Computed values

crystal & symmetry & method & remark & result \\
\hline
BaCl6LaNa & P3 & MACE-MPA-0 (machine-learned potential) & - & average volume per atom 26.8 Å³ per atom \\
GeSi2Ti2V & Cmmm & r2SCAN+D3(BJ) & - & DOS within ~0.2 eV of EF 0.541 states/eV per atom \\
CaCu2Se2 & P-3m1 & LDA & without LO-TO splitting & maximum zone-center phonon frequency (no LO-TO splitting) 225 1/cm \\
Al3RuTaTi & Amm2 & MACE-MPA-0 (machine-learned potential) & without LO-TO splitting & maximum zone-center phonon frequency (no LO-TO splitting) 310 1/cm \\